Calculated properties

When the gas-phase ion-pair dissociation e⁻ + SiH(NCO) → Si(NCO)⁺ + H⁻ + e⁻ is calculated with r²SCAN-D4//ωB97X-D3(BJ) (remark: not checked against measurements), the E_th (thermochemical, 0 K) is 9.38 eV.
We ran CCSD(T)//ωB97X-D3(BJ) on the gas-phase ion-pair dissociation e⁻ + GeOI → GeO⁺ + I⁻ + e⁻ (remark: not checked against measurements) and found that its E_th (thermochemical, 0 K) is 8.31 eV.
When the gas-phase ion-pair dissociation e⁻ + Ir(O)H → IrO⁺ + H⁻ + e⁻ is calculated with B2GP-PLYP-D3(BJ)//ωB97X-D3(BJ) (remark: not checked against measurements), the E_th (thermochemical, 0 K) is 11.95 eV.
When the gas-phase dissociative ionization e⁻ + AlMe(OH)2 → AlMe(OH) + OH⁺ + 2 e⁻ is calculated with B2GP-PLYP-D3(BJ)//ωB97X-D3(BJ) (remark: not checked against measurements), the E_th (thermochemical, 0 K) is 18.45 eV.
We ran ωB97M-V//ωB97X-D3(BJ) on the gas-phase dissociative electron attachment e⁻ + AlMe(hfac) → Al(hfac)⁻ + CH3 (hfac: hexafluoroacetylacetonato) (remark: not checked against measurements) and found that its E_th (thermochemical, 0 K) is 0.78 eV.
When the gas-phase dissociative electron attachment e⁻ + HSCH2CH2SH → CH2CH2SH⁻ (as loosely held pieces) + SH (parent molecule: 1,2-ethanedithiol) is calculated with ωB97M-V//ωB97X-D3(BJ) (remark: not checked against measurements), the E_th (thermochemical, 0 K) is 1.09 eV.
When the gas-phase dissociative electron attachment e⁻ + HfCl(OMe)3 → Hf(OMe)3⁻ + Cl is calculated with B2GP-PLYP-D3(BJ)//ωB97X-D3(BJ) (remark: not checked against measurements), the E_th (thermochemical, 0 K) is 5.07 eV.
We ran B2GP-PLYP-D3(BJ)//ωB97X-D3(BJ) on the gas-phase ion-pair formation e⁻ + HfOCl → HfO⁺ + Cl⁻ + e⁻ (remark: not checked against measurements) and found that its E_th (thermochemical, 0 K) is 8.53 eV.
When the formation of the loosely bound complex CF2ICFI⁻ and a free F atom by DEA to CF2ICF2I in the gas phase (parent molecule: tetrafluoro-1,2-diiodoethane) is calculated with B2GP-PLYP-D3(BJ)//ωB97X-D3(BJ) (remark: not checked against measurements), the E_th (thermochemical, 0 K) is 1.51 eV.
We ran ωB97M-V//ωB97X-D3(BJ) on Mg⁺ formation with allyl radical loss by electron impact in the gas phase (e + Mg(C3H5) → Mg⁺ + C3H5 + 2e) (remark: not checked against measurements) and found that its E_th (thermochemical, 0 K) is 8.07 eV.
When the gas-phase ion-pair formation e⁻ + GaH3(SMe2) → GaH2(SMe2)⁺ + H⁻ + e⁻ is calculated with PBE0-D3(BJ)//ωB97X-D3(BJ) (remark: not checked against measurements), the E_th (thermochemical, 0 K) is 8.31 eV.
When the gas-phase dissociative electron attachment e⁻ + CClBr → CCl + Br⁻ is calculated with PBE0-D3(BJ)//ωB97X-D3(BJ) (remark: not checked against measurements), the E_th (thermochemical, 0 K) is -0.58 eV.
We ran r²SCAN-D4//ωB97X-D3(BJ) on the gas-phase dissociative ionization e⁻ + nPrNH2 → C2H5⁺ + CH2NH2 + 2 e⁻ (parent molecule: propylamine) and found that its E_th (thermochemical, 0 K) is 11.32 eV.
When the gas-phase dissociative ionization e⁻ + Mo(NtBu)Me2 → MoMe2 + NtBu⁺ (rearranged) + 2 e⁻ is calculated with B2GP-PLYP-D3(BJ)//ωB97X-D3(BJ) (remark: not checked against measurements), the E_th (thermochemical, 0 K) is 10.81 eV.
When dissociative electron ionisation of isolated BCl2(NH2) (products: BCl2, NH2⁺, 2 e⁻) is calculated with B2GP-PLYP-D3(BJ)//ωB97X-D3(BJ) (remark: not checked against measurements), the E_th (thermochemical, 0 K) is 16.80 eV.
We ran r²SCAN-D4//ωB97X-D3(BJ) on the gas-phase ion-pair formation e⁻ + MoO2(Me-amd) → MoO(Me-amd)⁺ + O⁻ + e⁻ (Me-amd: N,N'-dimethylacetamidinato) (remark: not checked against measurements) and found that its E_th (thermochemical, 0 K) is 12.03 eV.